NiSi in Pnma, Os on Ni's site, rich limits set by the pure elements or spontaneous vacancies, ignoring other compounds by optB86b-vdW on r2SCAN geometries (remark: not checked against measurements) → solution energy of Os under Ni-rich conditions, relative to bulk Os 0.47 eV, solution energy of Os under Si-rich conditions, relative to bulk Os -0.51 eV
cubic CV in Fm-3m, F at a vacancy trap on the V sublattice, F next to 5 V and 10 C, host C displaced off the lattice sites, including the vacancy's formation, F taken from F2 gas, removed V referred to the pure element by RPBE on rescaled r2SCAN geometries (remark: not checked against measurements; run without spin, though r2SCAN would give the crystal moments) → solution energy without ZPE correction 0.90 eV, E_sol incl. r2SCAN ZPE 0.92 eV
orthorhombic Si2Zr in Cmcm, silicon-site calcium (CaSi), the lowest of the inequivalent sites, rich limits set by the pure elements or spontaneous vacancies, ignoring other compounds by PBEsol on r2SCAN geometries (remark: not checked against measurements) → solution energy of Ca under Zr-rich conditions, relative to bulk Ca 1.12 eV, solution energy of Ca under Si-rich conditions, relative to bulk Ca 2.26 eV
hexagonal NNb in P-6m2, niobium-site scandium (ScNb) by optB86b-vdW on r2SCAN geometries (remark: not checked against measurements) → heat of solution of scandium (references: bulk Sc and bulk Nb) -0.24 eV
orthorhombic RhSi in Pnma, C at a vacancy trap on the Si sublattice, C next to 5 Rh, including the vacancy's formation, C taken from diamond, removed Si referred to the pure element by r2SCAN+rVV10 on rescaled r2SCAN geometries (remark: not checked against measurements) → solution energy without ZPE correction 4.25 eV
amorphous phase of La2Si2O7, one Ne atom, at one cell's lowest site, centred 2.68 Å from the nearest atom of the undisturbed glass, closest contact Ne to O 2.73 Å by PBE0-D3(BJ) on r2SCAN+rVV10 geometries (remark: not checked against measurements; a learned potential made the glass) → ΔE_sol (free gas → dissolved state, negative if exothermic) 0.00 eV
hexagonal B2Zr in P6/mmm, zirconium-site iridium (IrZr) by r2SCAN meta-GGA (remark: not checked against measurements; may not be converged with the cell's size) → heat of solution of iridium (references: bulk Ir and bulk Zr) 5.46 eV
cubic CNb in Fm-3m, niobium-site titanium (TiNb) by r2SCAN meta-GGA (remark: not checked against measurements) → heat of solution of titanium (references: bulk Ti and bulk Nb) -0.93 eV
tetragonal Al3Nb in I4/mmm, aluminum-site beryllium (BeAl), the lowest of the inequivalent sites by optB86b-vdW on r2SCAN geometries (remark: not checked against measurements) → heat of solution of beryllium (references: bulk Be and bulk Al) 0.70 eV
cubic AlOs in Pm-3m, aluminum-site tantalum (TaAl), rich limits set by the pure elements or spontaneous vacancies, ignoring other compounds by PBEsol on r2SCAN geometries (remark: not checked against measurements) → solution energy of Ta under Os-rich conditions, relative to bulk Ta -1.34 eV, solution energy of Ta under Al-rich conditions, relative to bulk Ta -0.63 eV
amorphous GeS2, one Ne atom, at one cell's lowest site, centred 3.21 Å from the nearest atom of the undisturbed glass, closest contact Ne to S 3.21 Å by r2SCAN+rVV10 (remark: not checked against measurements; a learned potential made the glass) → ΔE_sol (free gas → dissolved state, negative if exothermic) -0.12 eV, ZPE correction to the solution energy 0.01 eV
Mo3Al in Pm-3n, P trapped at a vacancy of Mo, P next to 11 Mo and 1 Al, one Al atom moved from its own site to a site of Mo, including the vacancy's formation, P taken from PH3 with release of H2, removed Mo referred to the pure element by r2SCAN+rVV10 on rescaled r2SCAN geometries (remark: not checked against measurements) → solution energy without ZPE correction 0.67 eV, E_sol incl. r2SCAN ZPE 0.47 eV